Simulation summary

With GGA-PBEsol, we obtain for ordered LiAlTe1.5Se0.5 (C2) a mean electron mass of 0.36 electron masses. With LDA, we obtain for BiSbIn2O6 (R3) a mean electron mass of 1.22 electron masses. Calculations on ordered Mg0.5Hg0.5Se0.25Te0.75 (P-4m2) with r2SCAN+rVV10 yield a mean electron mass of 0.11 electron masses. Calculations on KLiTe (P-6m2) with WC yield a mean electron mass of 0.25 electron masses. With r²SCAN, we obtain for TlAgK2I4 (P2/m) a mean electron mass of 0.44 electron masses. With r2SCAN+rVV10, we obtain for CaFeO4 (I41/a) a mean electron mass of 2.52 electron masses. With LDA, we obtain for Pb3Cl3IBr2 (R3) a mean electron mass of 0.39 electron masses. Calculations on HIrS2 (R3m) with r²SCAN yield a mean electron mass of 0.49 electron masses. With LDA, we obtain for ZrCdCs2O4 (I-4) a mean electron mass of 0.50 electron masses. With r²SCAN, we obtain for Ta2CaSr2BaO9 (P-3m1) a mean electron mass of 0.64 electron masses. With r2SCAN+D3(BJ), we obtain for Zn2MgSe3 (Cmc21) a mean electron mass of 0.16 electron masses. With r²SCAN, we obtain for CdBe2S2Se (Imm2) a mean electron mass of 0.46 electron masses. Calculations on AlGaCdSe3Te (P1) with GGA-PBEsol yield a mean electron mass of 0.15 electron masses. Calculations on sodium orthovanadate (P-43m) with LAK (remark: doubtful) yield a mean electron mass of 3.00 electron masses. With SCAN, we obtain for Pb2MgS2Se (I4/mmm) a mean electron mass of 0.28 electron masses. Calculations on HfGa2MgO6 (R3) with AK13 yield a mean electron mass of 0.48 electron masses. Calculations on ordered Mg0.5Zn0.5PbBr4 (C2/m) with OFR2 yield a mean electron mass of 0.60 electron masses. With r2SCAN-L, we obtain for HfKO3 (C2/m) (remark: doubtful) a mean electron mass of 2.31 electron masses. With PBEsol+D3, we obtain for ordered Ca2Mg0.5Zn0.5O3 (C2/m) a mean electron mass of 0.39 electron masses. With r²SCAN, we obtain for TiSiC2 (P-4m2) a mean electron mass of 0.52 electron masses. Calculations on AuC4N3 (Ima2) with rVV10 (remark: doubtful: it relaxed to a cell whose proportions differ from the given one's by over 8%) yield a mean electron mass of 2.31 electron masses. Calculations on YLuO4 (Cm) with GGA-PBEsol (remark: doubtful) yield a mean electron mass of 4.26 electron masses. With optB88-vdW, we obtain for CdMg5S2Se4 (P1) a mean electron mass of 0.20 electron masses. Calculations on CsCP (R3m) with r²SCAN yield a mean electron mass of 1.44 electron masses. With GGA-PBEsol, we obtain for Ga5InP6 (P3m1) a mean electron mass of 0.18 electron masses. Calculations on tribarium tungstate (R-3) with GGA-PBEsol yield a mean electron mass of 0.99 electron masses. Calculations on Be5CdTe6 (P31m) with rMS-RPBEl yield a mean electron mass of 0.68 electron masses. With rVV10, we obtain for CaPb2Br5Cl (Cm) a mean electron mass of 0.55 electron masses. With AM05, we obtain for Bi2Sn2Te2S3 (Cm) (remark: doubtful: the gap is so narrow that the bands may be inverted) a mean electron mass of 0.27 electron masses. With GGA-PBEsol, we obtain for Ca3SSe2 (P-3m1) a mean electron mass of 0.38 electron masses. With HSE, we obtain for ordered MgSi0.5Ge0.5P2 (I-4) a mean electron mass of 0.36 electron masses. With GGA-PBEsol, we obtain for AlZn2LiO4 (I-42m) a mean electron mass of 0.32 electron masses.